{"formula": "triclinic Mn3Fe4V6O24", "sg": "P-1, triclinic", "xc": "r2SCAN+U", "heat of formation [eV per atom]": -2.17}
{"formula": "rhombohedral Sc3MoO6", "sg": "R-3, rhombohedral", "xc": "HSE06", "remark": "without scattering by spins", "a-axis lattice thermal conductivity at 300 K (BTE, HSE06) [W/mK]": 11.84, "lattice contribution to the thermal conductivity along b at 300 K (Boltzmann transport, HSE06 hybrid functional) [W/mK]": 11.84, "component of the lattice thermal conductivity tensor along c at 300 K (DFT-HSE06, BTE) [W/mK]": 12.24, "Tr(κL)/3 of the isotope-pure crystal at 300 K from the phonon Boltzmann equation with HSE06 [W/mK]": 12.12, "lattice thermal conductivity along the most conductive direction at 300 K from the Boltzmann transport equation with HSE06 [W/mK]": 12.24}
{"formula": "orthorhombic manganese orthogermanate", "sg": "Pnma, orthorhombic", "xc": "Boltzmann equation in r2SCAN+U", "remark": "without scattering by spins", "ratio of maximum to minimum directional lattice thermal conductivity at 300 K from the Boltzmann transport equation with r2SCAN+U": 2.03, "κ_lat along the lowest-conductivity axis (T = 300 K, BTE, r²SCAN+U) [W/mK]": 2.31, "average lattice thermal conductivity at 300 K from the Boltzmann transport equation with r2SCAN+U [W/mK]": 3.81}
{"formula": "monoclinic strontium metaphosphate", "sg": "P21/c, monoclinic", "xc": "r2SCAN0", "ion-clamped dielectric constant": 2.38}